First-principles data

r²SCAN predicts that LaTa2NbN6 (space group P21/c) has a mean atomic volume of 13 A^3/atom.

r²SCAN+rVV10 predicts that hexagonal Ba5Pa3Te12 (space group P-62m) has a mean atomic volume of 39 A^3/atom.

r²SCAN gives MgAl2GeN4 (space group Pc) a mean atomic volume of 11 A^3/atom.

r²SCAN predicts that tetragonal Th2TaOs5O2 (space group I4/mmm) has a mean atomic volume of 17 A^3/atom.

r²SCAN predicts that trigonal MgHfAl (space group P3) has a mean atomic volume of 20 A^3/atom.

r²SCAN gives monoclinic CaMnO(AsO4) (space group C2/c) a mean atomic volume of 12 A^3/atom.

r²SCAN gives ZnTa2N4 (space group Ima2) a mean atomic volume of 12 A^3/atom.

r²SCAN+rVV10 predicts that tetragonal WSi2O7 (space group P42/mmc) has a mean atomic volume of 16 A^3/atom.

r²SCAN predicts that hexagonal Ca2Mn3Ni3Al2B2 (space group P6mm) has a mean atomic volume of 14 A^3/atom.

r²SCAN+U+rVV10 predicts that monoclinic VSbO4Se (space group P21) has a mean atomic volume of 14 A^3/atom.

r²SCAN+rVV10 gives monoclinic CmPS3 (space group P21/c) a mean atomic volume of 22 A^3/atom.

PBEsol predicts that rhombohedral MgTi2VN4 (space group R-3m) has a mean atomic volume of 9 A^3/atom.

r²SCAN+rVV10 predicts that orthorhombic RuIr2O7 (space group P21212) has a mean atomic volume of 10 A^3/atom.

r²SCAN+U gives monoclinic FeZrO4 (space group Pc) a mean atomic volume of 12 A^3/atom.

r²SCAN predicts that triclinic K2Zn7Po4 (space group P-1) (without spin polarization) has a mean atomic volume of 29 A^3/atom.

r²SCAN+rVV10 predicts that WMo2O7 (space group P21/c) has a mean atomic volume of 11 A^3/atom.